Q: What does PBE0-D3(BJ) on r2SCAN+rVV10 geometries give for the reaction Si-C + NH3 → Si-NH2 + H-C of one molecule with one Si-C bond in Si40C44H60 model of a-SiC:H at 42 at% H (for cleavage of one typical Si–C bond of length 1.88 Å, Si center bound to 4 C, departing C bound to 2 H and 2 Si, angles at C of 107°, 108° and 111° to the bond) (remark: not checked against measurements; the glass is a bond-switching model)?
A: The energy of the pre-reaction complex relative to the gas-phase molecule and the bare glass is -0.37 eV.

Task: estimate the PBE0-D3(BJ) on r2SCAN+rVV10 geometries result for the reaction Si-O + NH3 → Si-NH2 + H-O of one molecule with one Si-O bond in amorphous SiO2 (OH/Si = 1/6, modeled as Si36O75H6) (site selected as typical, Si–O distance 1.61 Å, first shell of 4 O for the attacked Si and 2 Si for the leaving O, Si–O–Si = 156°) (remark: not checked against measurements; the glass is a bond-switching model).
Answer: energy of the pre-reaction complex relative to the gas-phase molecule and the bare glass -0.29 eV

Q: What does rev-vdW-DF2 on r2SCAN+rVV10 geometries give for the reaction Si-O + H2 → Si-H + H-O of one molecule with one Si-O bond in borophosphosilicate glass (Si28B6P4O75, B:P:Si = 3:2:14) (one bond selected for low ETS, r = 1.6 Å, CN(attacked Si) = 4 O, CN(leaving O) = 2 Si, θ(Si–O–Si) = 149°) (remark: not checked against measurements; the glass is a bond-switching model)?
A: The energy of the pre-reaction complex relative to the gas-phase molecule and the bare glass is 0.18 eV.

Q: What does PBE0-D3(BJ) on r2SCAN+rVV10 geometries give for the reaction Si-N + HCl → Si-Cl + H-N of one molecule with one Si-N bond in amorphous SiOCN with 11% H (modelled as Si40O40N18C10H14) (at one 1.72 Å bond picked for a low transition state, with the attacked Si bonded to 1 O and 3 N, and the leaving N to 1 H and 2 Si at angles of 116° and 116° to the bond) (remark: not checked against measurements; the glass is a bond-switching model)?
A: The energy of the pre-reaction complex relative to the gas-phase molecule and the bare glass is -0.56 eV.

Task: estimate the r2SCAN on r2SCAN+rVV10 geometries result for the reaction Si-O + HCl → Si-Cl + H-O of one molecule with one Si-O bond in OSG (SiCOH) with one methyl group per Si atom (modeled as Si22C22O33H66) (for a single site chosen for its low-energy product, bond length 1.65 Å, the Si under attack bound to 3 O and 1 C and the departing O to 2 Si at 128° to that bond) (remark: not checked against measurements; the glass is a bond-switching model).
Answer: energy of the pre-reaction complex relative to the gas-phase molecule and the bare glass 0.01 eV

Q: What does rev-vdW-DF2 on r2SCAN+rVV10 geometries give for the reaction Si-H + H2O → Si-OH + H2 of one molecule with one Si-H bond in hydrogenated a-SiCN containing 39 atom % H (Si36N22C28H54 supercell) (at one 1.48 Å bond picked for a low product, with the attacked Si bonded to 2 H, 1 N and 1 C, and the leaving H to 1 Si) (remark: not checked against measurements; the glass is a bond-switching model)?
A: The energy of the pre-reaction complex relative to the gas-phase molecule and the bare glass is -0.36 eV.

Task: estimate the PBE0-D3(BJ) on r2SCAN+rVV10 geometries result for the reaction Si-O + H2 → Si-H + H-O of one molecule with one Si-O bond in amorphous SiO2 (at one 1.63 Å bond picked as typical, with the attacked Si bonded to 4 O, and the leaving O to 2 Si at an angle of 128° to the bond) (remark: not checked against measurements; a learned potential made the glass).
Answer: energy of the pre-reaction complex relative to the gas-phase molecule and the bare glass -0.16 eV

Task: estimate the r2SCAN+rVV10 result for the reaction Si-O + H2 → Si-H + H-O of one molecule with one Si-O bond in P-doped silica glass (PSG, atomic P/Si = 1/8, Si32P4O74 supercell) (one bond selected for low ETS, r = 1.63 Å, CN(attacked Si) = 4 O, CN(leaving O) = 2 Si, θ(Si–O–Si) = 127°) (remark: not checked against measurements; the glass is a bond-switching model).
Answer: energy of the pre-reaction complex relative to the gas-phase molecule and the bare glass -0.11 eV